First-principles data

α-cristobalite SiO2(101) with 4.9 × 10¹⁴ NH2 cm⁻², etch step (*O)2Si(OH)2 + H2O(g) + H2O(g) → (*O)Si(OH)3 + *OH + H2O(g) (H2O breaking the Si-O back bond, with a second H2O as the proton's relay; once the site has reacted with 1 H2O), supercell cross-section 1.63 nm² by HSE06-D3(BJ)//r²SCAN+rVV10 (remark: r2SCAN+rVV10 missed its lab check on barriers; a better way to the gas may need less; a higher saddle may lie on the way; a lower path may exist; the surface is metastable, as it has a lower form) => overall energy barrier (largest increase from any state to a subsequent one, including desorption) 1.22 eV
S diffusing outward at the Pd(111) surface, 1.7 S nm⁻², initial state: lowest-energy site 2.15–4.3 Å deep, final state: lowest-energy site ≤ 2.15 Å deep by BEEF-vdW on rescaled rev-vdW-DF2 geometries (remark: not checked against measurements; the saddle leads to a state with a displaced host atom) => overall activation barrier E_a (not ZPE-corrected) 0.66 eV
B diffusing outward at the Al-terminated γ-phase TiAl(110) surface, indices of the four-atom cell, 1.5 B atoms/nm², from its most stable site up to 2.15 Å deep to that on the surface by BEEF-vdW on rescaled rev-vdW-DF2 geometries (remark: not checked against measurements) => overall activation barrier E_a (not ZPE-corrected) 1.73 eV
inward diffusion of P at the Ru(10-11) surface, 1.5 P atoms/nm², from its most stable site on the surface to that 2.15 to 4.3 Å deep by r²SCAN+rVV10 on rescaled rev-vdW-DF2 geometries (remark: not checked against measurements; the saddle leads to a state with a displaced host atom) => overall activation barrier E_a (not ZPE-corrected) 6.05 eV
out-diffusion of O toward the Mo/Si-terminated t-MoSi2(110) surface, 1.9 O atoms/nm², from the most stable subsurface site within 2.15 Å of the surface to the most stable surface site by BEEF-vdW on rescaled rev-vdW-DF2 geometries (remark: not checked against measurements; a host atom moved far off its site) => overall activation barrier E_a (not ZPE-corrected) 0.00 eV
hydroxylated monoclinic HfO2(-111) surface bearing 2.3 terminal OH and 2.3 bridging OH per nm², reaction O-H* + ZrBr4 → O-ZrBr3* + HBr (first ligand exchange), slab area 1.31 nm² per cell by HSE06-D3(BJ)//r²SCAN+rVV10 (remark: r2SCAN+rVV10 missed its lab check on barriers; a barrierless path may exist; a higher saddle may lie on the way; a lower path may exist; other bonds change too; the path ends above the lowest product, and the step's own rise may be far lower) => overall energy barrier including desorption (largest rise from any state to a subsequent one) 1.88 eV
α-AlF3(01-12) at the pentacoordinated surface site, ligand transfer F* + Al(C2H5)3 → C2H5* + AlF(C2H5)2, which hands C2H5 to a top Al atom (originally bonded to 5 F), 1.92 nm^2 surface supercell by r²SCAN+rVV10 (remark: this method missed its lab check on barriers; a higher saddle may lie on the way; a lower path may exist; a more strongly bound state lies off this path; the product has a lower form) => overall barrier including desorption (largest rise from any state to a later one) 3.31 eV
bare tetragonal SrTiO3(001), TiO2-ended, etch step *OH + *OH → *O + H2O(g) (H2O forming from OH and a neighbouring OH; once the site has reacted with 2 HF), 1.21 nm² cell by rev-vdW-DF2//r²SCAN+rVV10 (remark: not checked against measurements; a higher saddle may lie on the way; the initial surface may have a lower form) => overall barrier including desorption (largest rise from any state to a later one) 1.09 eV
hydrogen-covered (000-1) face of 4H-SiC with bilayer-high surface steps, reaction H(g) + H* → H2(g) (abstraction by a radical) at a surface Si atom at a step's edge, periodic surface cell, 2.62 nm² by ωB97M-V//r²SCAN+rVV10 (remark: r2SCAN+rVV10 missed its lab check on barriers; no saddle was found) => overall energy barrier including desorption (largest rise from any state to a later one) 0.07 eV
monoclinic ZrO2(-111) with a bridging hydroxyl coverage of 4.5 OH/nm², reaction O-H* + Zr(NMe2)4 → O-Zr(NMe2)3* + HNMe2 (first ligand exchange), periodic surface cell, 1.33 nm² by ωB97M-V//r²SCAN+rVV10 (remark: r2SCAN+rVV10 missed its lab check on barriers; a higher saddle may lie on the way; a lower path may exist; the path ends above the lowest product, and the step's own rise may be far lower) => overall energy barrier including desorption (largest rise from any state to a later one) 0.78 eV
inward hopping of F atoms at the Al-terminated (001) facet of θ-CuAl2, 1.4 F atoms per nm², from the lowest-energy adsorption site to the lowest-energy subsurface site at depth ≤ 2.15 Å by RPBE on rescaled rev-vdW-DF2 geometries (remark: not checked against measurements; not fully relaxed) => overall activation barrier E_a (not ZPE-corrected) 2.40 eV
outward diffusion of F at the Si-terminated TaSi2(10-12) surface, the most weakly bound atom of an adsorbed layer of 9.8 F atoms/nm² (10 per cell), with the others left on the surface, from its most stable site up to 2.15 Å deep to that on the surface by RPBE on rescaled rev-vdW-DF2 geometries (remark: not checked against measurements; the layer reconstructs the surface, and other reconstructions may be lower; metastable, as a structure with a displaced host atom lies over 1 eV lower; the saddle leads to a state with another adatom moved) => overall activation barrier E_a (not ZPE-corrected) 0.13 eV
HfF4(100) with a single extra HfF4 formula unit, ligand transfer F* + BCl3 → Cl* + BFCl2, which hands Cl to the added Hf atom (originally bonded to 6 F), 1.52 nm^2 surface supercell by RPBE//r²SCAN+rVV10 (remark: r2SCAN+rVV10 missed its lab check on barriers; a higher saddle may lie on the way; a more strongly bound state lies off this path) => overall barrier including desorption (largest rise from any state to a later one) 0.72 eV
β-Si3N4(0001) with 6.0 NH2 and 6.0 NH per nm², etch step (*N)2(*NH)Si(NH2) + HF(g) + H2O(g) → (*N)2SiF(NH2)···*NH2 + H2O(g) (HF adding across the Si-N back bond (to *NH), with H2O as the proton's relay), 1.50 nm² cell by rev-vdW-DF2//r²SCAN+rVV10 (remark: r2SCAN+rVV10 missed its lab check on barriers; a better way to the gas may need less; a lower path may exist) => overall barrier including desorption (largest rise from any state to a later one) 1.91 eV
hydrogen-passivated Si(100)-2×1 surface with one H bonded to each dimer Si atom, reaction Si-H* + Zr(NEtMe)4 → Si-NEtMe* + ZrH(NEtMe)3 (ligand's swap with surface hydrogen), slab area 1.18 nm² per cell by HSE06-D3(BJ)//r²SCAN+rVV10 with a ωB97M-V cluster correction (remark: not checked against measurements; the saddle covers only part of the step) => overall energy barrier including desorption (largest rise from any state to a subsequent one) 1.29 eV